First-principles data

1. orthorhombic titanium tungsten oxide Ti3WO8 in Immm: SevenNet-l3i5 (machine-learned potential) (remark: without LO-TO splitting) highest phonon wavenumber at q = 0 (without LO–TO splitting) 679 cm-1
2. trigonal calcium nitride Ca3N2 in P-3m1, +1.2% equibiaxial strain in (10-10): evGW@r2SCAN calculated bandgap 2.96 eV [observed: unstrained Ca3N2 (α, anti-bixbyite, Ia-3): band gap = 1.55 eV]
3. tetragonal intermetallic Co2PtNi in I4/mmm, -3% equibiaxial strain in (100): DFT-r2SCAN unit-cell parameter c 7.239 Å, mass per unit volume 12.98 g/cm³, mean nearest-neighbour distance 2.504 Å, smallest first-neighbour distance of nickel 2.496 Å, maximum first-shell bond length around nickel 2.628 Å, out-of-plane strain normal to (100) 4.934 %
4. monoclinic sodium lanthanum cesium telluride NaLa2CsTe4 in P2/m: B3LYP (remark: without LO-TO splitting) highest phonon wavenumber at q = 0 (without LO–TO splitting) 143 cm-1